dissociative electron ionisation of an isolated B(SiH3)Cl2 molecule giving neutral B(SiH3)Cl, Cl⁺ and 2 outgoing electrons by B2GP-PLYP-D3(BJ)//ωB97X-D3(BJ) (remark: not checked against measurements) -> minimum energy thermochemically required for the reaction at 0 K 17.89 eV
InF3⁺ + C2H4 + 2e⁻ channel in electron ionization of gas-phase InF3(C2H4) by PBE0-D3(BJ)//ωB97X-D3(BJ) (remark: not checked against measurements) -> minimum energy thermochemically required for the reaction at 0 K 13.52 eV
gas-phase dissociative ionization e⁻ + Al(O)Me → AlMe + O⁺ + 2 e⁻ by PBE0-D3(BJ)//ωB97X-D3(BJ) (remark: not checked against measurements) -> minimum energy thermochemically required for the reaction at 0 K 18.88 eV
the gas-phase dissociative ionization e⁻ + MoMeF5 → MoMeF4 + F⁺ + 2 e⁻ by CCSD(T)//ωB97X-D3(BJ) (remark: not checked against measurements; some of this molecule's thresholds have a large triples correction) -> minimum energy thermochemically required for the reaction at 0 K 20.53 eV
gas-phase electron-impact dissociative ionization e + CHClBr2 → CClBr2⁺ + H + 2e by PBE0-D3(BJ)//ωB97X-D3(BJ) -> minimum energy thermochemically required for the reaction at 0 K 11.66 eV
the gas-phase dissociative electron attachment e⁻ + SnMe2(SiH3) → SnMe2 + SiH3⁻ by PBE0-D3(BJ)//ωB97X-D3(BJ) (remark: not checked against measurements) -> minimum energy thermochemically required for the reaction at 0 K 0.38 eV
gas-phase ion-pair formation e⁻ + Ta(NEt)H3 → TaH3⁻ + NEt⁺ (rearranged) + e⁻ by B2GP-PLYP-D3(BJ)//ωB97X-D3(BJ) (remark: not checked against measurements) -> minimum energy thermochemically required for the reaction at 0 K 13.02 eV
the gas-phase dissociative electron attachment e⁻ + tBuCOOH → tBu⁻ + HOCO, parent molecule: pivalic acid by B2GP-PLYP-D3(BJ)//ωB97X-D3(BJ) (remark: not checked against measurements) -> minimum energy thermochemically required for the reaction at 0 K 3.90 eV
gas-phase dissociative electron attachment e⁻ + HNEtMe → NHEt + CH3⁻, parent molecule: ethylmethylamine by CCSD(T)//ωB97X-D3(BJ) (remark: not checked against measurements) -> minimum energy thermochemically required for the reaction at 0 K 3.36 eV
gas-phase dissociative ionization e⁻ + ScH(NHMe)2 → Sc(NHMe)2 + H⁺ + 2 e⁻ by B2GP-PLYP-D3(BJ)//ωB97X-D3(BJ) (remark: not checked against measurements) -> minimum energy thermochemically required for the reaction at 0 K 16.68 eV
gas-phase ion-pair formation e⁻ + SnF4(thf) → SnF4⁻ + THF⁺ + e⁻, thf: tetrahydrofuran by B2GP-PLYP-D3(BJ)//ωB97X-D3(BJ) (remark: not checked against measurements) -> minimum energy thermochemically required for the reaction at 0 K 7.97 eV
dissociative electron ionisation of an isolated HfCl2Br molecule giving neutral HfCl2, Br⁺ and 2 outgoing electrons by ωB97M-V//ωB97X-D3(BJ) (remark: not checked against measurements) -> minimum energy thermochemically required for the reaction at 0 K 15.98 eV
the gas-phase dissociative electron attachment e⁻ + ZrCl3(NEt2) → ZrCl3 + NEt2⁻ by PBE0-D3(BJ)//ωB97X-D3(BJ) (remark: not checked against measurements) -> minimum energy thermochemically required for the reaction at 0 K 3.20 eV
gas-phase dissociative ionization e⁻ + BMe2I → BMeI + CH3⁺ + 2 e⁻ by B2GP-PLYP-D3(BJ)//ωB97X-D3(BJ) (remark: not checked against measurements) -> minimum energy thermochemically required for the reaction at 0 K 14.13 eV
gas-phase dissociative ionization e⁻ + Si(NMe2)2(NEtMe) → Si(NMe2)2 + NEtMe⁺ (rearranged) + 2 e⁻ by ωB97M-V//ωB97X-D3(BJ) (remark: not checked against measurements) -> minimum energy thermochemically required for the reaction at 0 K 7.05 eV
the gas-phase dissociative electron attachment e⁻ + BiI → Bi + I⁻ by PBE0-D3(BJ)//ωB97X-D3(BJ) (remark: not checked against measurements) -> minimum energy thermochemically required for the reaction at 0 K -0.74 eV
the gas-phase ion-pair formation e⁻ + GaMe(OSiH3) → Ga(OSiH3)⁺ + CH3⁻ + e⁻ by B2GP-PLYP-D3(BJ)//ωB97X-D3(BJ) (remark: not checked against measurements) -> minimum energy thermochemically required for the reaction at 0 K 10.39 eV
gas-phase dissociative electron attachment e⁻ + ZrCl2(OMe)2 → ZrCl2(OMe) + OCH3⁻ by B2GP-PLYP-D3(BJ)//ωB97X-D3(BJ) (remark: not checked against measurements) -> minimum energy thermochemically required for the reaction at 0 K 3.53 eV
gas-phase dissociative ionization e⁻ + SiMe2(NEt2) → SiMe2 + NEt2⁺ (rearranged) + 2 e⁻ by ωB97M-V//ωB97X-D3(BJ) (remark: not checked against measurements) -> minimum energy thermochemically required for the reaction at 0 K 7.83 eV
gas-phase dissociative electron attachment e⁻ + HfMeCl2 → HfCl2 + CH3⁻ by ωB97M-V//ωB97X-D3(BJ) (remark: not checked against measurements) -> minimum energy thermochemically required for the reaction at 0 K 2.98 eV
gas-phase dissociative ionization e⁻ + SiMe3(OH) → SiMe2(OH) + CH3⁺ + 2 e⁻ by ωB97M-V//ωB97X-D3(BJ) (remark: not checked against measurements) -> minimum energy thermochemically required for the reaction at 0 K 13.79 eV
EI fragmentation RhF2(OH) + e⁻ → [OH]⁺ + RhF2 + 2e⁻ (gas phase) by ωB97M-V//ωB97X-D3(BJ) (remark: not checked against measurements) -> minimum energy thermochemically required for the reaction at 0 K 14.79 eV
Sn(NH2)2⁺ + NH2 + 2e⁻ channel in electron ionization of gas-phase Sn(NH2)3 by B2GP-PLYP-D3(BJ)//ωB97X-D3(BJ) (remark: not checked against measurements) -> minimum energy thermochemically required for the reaction at 0 K 9.60 eV
gas-phase dissociative ionization e⁻ + Si(OEt)3 → Si(OEt)2 + OEt⁺ (rearranged) + 2 e⁻ by ωB97M-V//ωB97X-D3(BJ) (remark: not checked against measurements) -> minimum energy thermochemically required for the reaction at 0 K 8.87 eV
the gas-phase dissociative ionization e⁻ + Ir(MeCp)(CO) → Ir(CO) + MeCp⁺ + 2 e⁻ by ωB97M-V//ωB97X-D3(BJ) (remark: not checked against measurements; a ground state's spin is unsure) -> minimum energy thermochemically required for the reaction at 0 K 11.16 eV
dissociative electron attachment to gas-phase AsI2 yielding I⁻ and AsI by CCSD(T)//ωB97X-D3(BJ) (remark: not checked against measurements) -> minimum energy thermochemically required for the reaction at 0 K -1.08 eV
dissociative electron ionisation of an isolated TeHF molecule giving neutral TeH, F⁺ and 2 outgoing electrons by r²SCAN-D4//ωB97X-D3(BJ) (remark: not checked against measurements) -> minimum energy thermochemically required for the reaction at 0 K 20.88 eV
F⁻ + WFCl2⁺ ion-pair channel of gas-phase WF2Cl2 under electron impact by ωB97M-V//ωB97X-D3(BJ) (remark: not checked against measurements; a ground state's spin is unsure) -> minimum energy thermochemically required for the reaction at 0 K 10.03 eV
Rh(CO)⁺ + N2 + 2e⁻ channel in electron ionization of gas-phase Rh(CO)(N2) by PBE0-D3(BJ)//ωB97X-D3(BJ) (remark: not checked against measurements) -> minimum energy thermochemically required for the reaction at 0 K 8.67 eV
dissociative electron ionisation of an isolated InHCl2 molecule giving neutral InCl2, H⁺ and 2 outgoing electrons by ωB97M-V//ωB97X-D3(BJ) (remark: not checked against measurements) -> minimum energy thermochemically required for the reaction at 0 K 16.34 eV
gas-phase dissociative ionization e⁻ + Ta(NtBu)(NH2)3 → Ta(NtBu)(NH2)2 + NH2⁺ + 2 e⁻ by r²SCAN-D4//ωB97X-D3(BJ) (remark: not checked against measurements) -> minimum energy thermochemically required for the reaction at 0 K 15.35 eV
gas-phase dissociative electron attachment e⁻ + AlH(NMe2)2 → AlH(NMe2) + NMe2⁻ by r²SCAN-D4//ωB97X-D3(BJ) (remark: not checked against measurements) -> minimum energy thermochemically required for the reaction at 0 K 3.18 eV